Computed values

formula; space group; system; method; atomic magnetic moment of tungsten [μB]
Cu; Fm3̄m; tungsten as a solute on the (111) face, unreconstructed, with the B step (close-packed, with a triangular microfacet), on the vicinal (332) surface with terraces 11.7 Å wide, one W per 7.6 Å of step, with W in place of a top-layer Cu atom in the terrace's middle; RPBE on rescaled PBEsol geometries; 0.3